According to LAK, WMo (#65) (remark: without LO-TO splitting) has a maximum zone-center phonon frequency (no LO-TO splitting) of 235 cm-1.